Computed values

Q: What does PBEsol give for monoclinic SnMnLa2O6 (C2/m, #12) (-2% uniaxial strain along [100])?
A: The largest spin moment on one atom is 3.973 μB, the energy relative to the unstrained cell is 2.409 meV/atom and the uniaxial stress, positive in tension is -2.817 GPa.

Task: estimate the PBEsol result for rhombohedral FeBi2ScO6 (R3, #146) (+1% biaxial strain in the (0001) plane).
Answer: largest spin moment on one atom 3.938 μB, energy relative to the unstrained cell 2.104 meV/atom and mean in-plane stress, positive in tension 2.826 GPa

Task: estimate the PBE result for tetragonal Fe4MnB2Ge (I4/mcm, #140).
Answer: largest spin moment on one atom 2.190 μB

Task: estimate the optB86b-vdW+U result for CdMn3Se4 (P3m1) (+0.8% biaxial strain in the (0001) plane).
Answer: largest spin moment on one atom 4.602 μB

Q: What does HSE06 give for tetragonal HfTi3CrN5 (I4mm, #107)?
A: The largest spin moment on one atom is 2.368 μB.

Task: estimate the r2SCAN result for orthorhombic VHfO4 (Cmmm, #65) (at 8 GPa).
Answer: largest spin moment on one atom 1.007 μB

Task: estimate the rev-vdW-DF2+U result for monoclinic ZnMnTe2 (Cm, #8).
Answer: largest spin moment on one atom 4.525 μB

Task: estimate the PBE result for orthorhombic SnFe2Sc6 (Immm, #71).
Answer: largest spin moment on one atom 0.450 μB

Q: What does PBE give for orthorhombic VZr11O24 (Pmm2, #25) (+2% biaxial strain in the (001) plane)?
A: The largest spin moment on one atom is 0.728 μB, the energy relative to the unstrained cell is 13.47 meV/atom and the mean in-plane stress, positive in tension is 9.139 GPa.

Task: estimate the HSEsol result for cubic Cr2CuS4 (Fd-3m, #227) (at 1.5 GPa).
Answer: largest spin moment on one atom 3.065 μB

Q: What does HSE06 give for Mn2PCl (P-6m2)?
A: The largest spin moment on one atom is 4.113 μB.

Task: estimate the rev-vdW-DF2 result for rhombohedral Bi2MnSe2Te2 (R3m, #160) (+2% biaxial strain in the (0001) plane).
Answer: largest spin moment on one atom 4.221 μB, energy relative to the unstrained cell 5.036 meV/atom and mean in-plane stress, positive in tension 1.410 GPa